Computed values

Compound  System  Method  Remark  Isotropic ⁸⁹Y hyperfine coupling a [MHz]  Axial ⁸⁹Y hyperfine coupling b (A∥ = a + 2b) [MHz]
bixbyite yttrium sesquioxide  complex of the H interstitial and a native O interstitial, charge 0, spin 1/2, about C1 symmetry, nucleus: Y with 7 O at 2.25 to 2.38 Å, 2.26 Å from the atom with the most spin  r2SCAN on HSE06 geometries  this charge is never the stable one; the isotropic part lacks core polarization  6.54  -0.52